AB-type thermal ALD of Ru on Ru(0001) (A = [RuCl2(CO)3]2, B = Zn(C2H5)2), doses: 10 Pa for 2 s then 100 Pa for 10 s, with 5 s purges by a mean-field microkinetic model on optB88-vdW//rev-vdW-DF2 (worse than guessing on published processes) (remark: this model missed its lab check; the model has no sink for the precursor's carbon, so any that stays limits growth; self-limited growth, with solid C favoured; the outcome rests on a by-product's vapour pressure, which is very unsure) → net Ru growth per cycle (100 °C) 4.4 atoms/nm²